{"formula": "intermetallic Sr2Ga2Al", "sg": "C2/m", "xc": "HSE06", "remark": "doubtful: it includes the strain energy of another functional's geometry", "ΔHf [eV per atom]": -0.4}
{"formula": "As5Sc6Se", "sg": "C2/m", "xc": "HSE06", "ΔHf [eV per atom]": -1.7}
{"formula": "LaAu2", "sg": "Imma", "xc": "r2SCAN+D3(BJ)+SOC", "remark": "doubtful: it includes the strain energy of another functional's geometry", "ΔHf [eV per atom]": -0.9}
{"formula": "ordered CaAgTeI0.25Cl0.75", "sg": "Cm", "xc": "LDA", "remark": "doubtful: it includes the strain energy of another functional's geometry", "ΔHf [eV per atom]": -1.4}
{"formula": "ZrNb3N4", "sg": "P-6m2", "xc": "r2SCAN", "ΔHf [eV per atom]": -1.4}
{"formula": "MnFe2Pt8", "sg": "C2/m", "xc": "LDA", "remark": "doubtful: it includes the strain energy of another functional's geometry", "ΔHf [eV per atom]": -0.1}
{"formula": "zirconium tin titanium telluride Zr2SnTiTe8", "sg": "C2/m", "xc": "r2SCAN+D3(BJ)", "ΔHf [eV per atom]": -0.7}
{"formula": "Mg2HfO4", "sg": "C2/m", "xc": "r2SCAN", "ΔHf [eV per atom]": -3.2}
{"formula": "Bi6Se2S4Te3", "sg": "Cm", "xc": "r2SCAN+D3(BJ)", "ΔHf [eV per atom]": -0.3}
{"formula": "Sb4As2TeSe3", "sg": "Cm", "xc": "vdW-DF2", "remark": "doubtful: it includes the strain energy of another functional's geometry", "ΔHf [eV per atom]": 0.0}
{"formula": "cubic perovskite BaRuO3", "sg": "Pm-3m", "xc": "optB88-vdW", "remark": "doubtful: it includes the strain energy of another functional's geometry", "ΔHf [eV per atom]": -2.2}
{"formula": "tantalum niobium vanadium nitride Ta2NbVN4", "sg": "P-6m2", "xc": "r2SCAN+rVV10", "remark": "doubtful: it includes the strain energy of another functional's geometry", "ΔHf [eV per atom]": -1.4}
{"formula": "intermetallic Zr3NbTa2Au4", "sg": "Amm2", "xc": "HSE06", "ΔHf [eV per atom]": -0.3}
{"formula": "ordered MgSe0.5Te0.5", "sg": "P3m1", "xc": "PBEsol+D3(BJ)", "remark": "doubtful: it includes the strain energy of another functional's geometry", "ΔHf [eV per atom]": -0.9}
{"formula": "intermetallic SrZnSn2", "sg": "P21/m", "xc": "PBEsol", "ΔHf [eV per atom]": -0.5}
{"formula": "intermetallic LaYPt2", "sg": "Amm2", "xc": "PET-OMAD-S (machine-learned potential)", "ΔHf [eV per atom]": -1.2}
{"formula": "HfTiTa2Ge2", "sg": "I4mm", "xc": "HSE06", "remark": "doubtful: it includes the strain energy of another functional's geometry", "ΔHf [eV per atom]": -0.6}
{"formula": "yttrium aluminum indium nitride Y3AlInN5", "sg": "Imm2", "xc": "SevenNet-0 (machine-learned potential)", "ΔHf [eV per atom]": -1.1}
{"formula": "erbium cobalt silicide ErCoSi2", "sg": "Cmcm", "xc": "mBEEF", "remark": "doubtful: it includes the strain energy of another functional's geometry", "ΔHf [eV per atom]": -0.7}
{"formula": "Sc2HfB6", "sg": "P6/mmm", "xc": "mBEEF", "remark": "doubtful: it includes the strain energy of another functional's geometry", "ΔHf [eV per atom]": -0.9}
{"formula": "CoNi3B4", "sg": "Cm", "xc": "r2SCAN", "ΔHf [eV per atom]": -0.3}
{"formula": "intermetallic V7Ru5", "sg": "Cmmm", "xc": "r2SCAN", "ΔHf [eV per atom]": -0.3}
{"formula": "ordered Hf0.5Ti0.5Se2", "sg": "C2/m", "xc": "PET-OMAD-S (machine-learned potential)", "remark": "doubtful: it includes the strain energy of another functional's geometry", "ΔHf [eV per atom]": -1.2}
{"formula": "Sc2O2ClBr", "sg": "Pmm2", "xc": "r2SCAN+D3(BJ)", "ΔHf [eV per atom]": -3.2}
{"formula": "intermetallic BaMgCu", "sg": "P4/nmm", "xc": "SG4", "remark": "doubtful: it includes the strain energy of another functional's geometry", "ΔHf [eV per atom]": 0.0}
{"formula": "MgCdTeS", "sg": "Cm", "xc": "SOGGA", "ΔHf [eV per atom]": -0.7}
{"formula": "intermetallic RhAg8", "sg": "I4/mmm", "xc": "LDA", "remark": "doubtful: it includes the strain energy of another functional's geometry", "ΔHf [eV per atom]": 0.1}
{"formula": "intermetallic Pd3NiGa4", "sg": "R3", "xc": "r2SCAN", "ΔHf [eV per atom]": -0.6}
{"formula": "yttrium scandium sulfide Y4ScS4", "sg": "I4/m", "xc": "r2SCAN", "ΔHf [eV per atom]": -2.0}
{"formula": "CdGeK2S2Se2", "sg": "C2", "xc": "PBEsol", "ΔHf [eV per atom]": -0.8}
{"formula": "silver gold indium telluride AgAuIn2Te8", "sg": "P-1", "xc": "PBEsol", "ΔHf [eV per atom]": -0.1}
{"formula": "Ag2CdGeSe3Te", "sg": "Cm", "xc": "GAM", "remark": "doubtful: it includes the strain energy of another functional's geometry", "ΔHf [eV per atom]": -0.2}